Calculated properties

ZnHgS2 in I-42d
functional: HSE06 + SOC
undoped Seebeck coefficient with scattering by density of states (900 K): -893 μV/K

CrCu2S4 in I-42m
functional: r2SCAN + SOC
remark: The undoped crystal's own electrons and holes change the coefficient by 10 μV/K or more up to 10¹⁹ per cm³ at 600 K and up to 10²⁰ at 900 K, and the second set's often at heavier doping and lower temperature too. Those values hang on the gap, and on giving electrons and holes the same relaxation time. r2SCAN usually makes a gap too narrow. HSE06 gives these bands a gap of 1.15 eV
undoped Seebeck coefficient with scattering by density of states (300 K): 256 μV/K
undoped Seebeck coefficient with scattering by density of states (600 K): 301 μV/K
undoped Seebeck coefficient with scattering by density of states (900 K): 250 μV/K